Simulation summary

When the B2Ni2Tc(0 0 1) surface [C2/m] (no spin) is calculated with r²SCAN, the E_surf is 2.22 J/m^2. When the CMgN2Zr2(11-20) surface [R3m] is calculated with r²SCAN, the E_surf is 2.36 J/m^2. When the OZr3(11-21) surface [P63/mcm] is calculated with r²SCAN, the E_surf is 1.78 J/m^2. When the AlGaHf2Mn6Nb2(20-21) surface [P3m1] is calculated with r²SCAN, the E_surf is 2.22 J/m^2.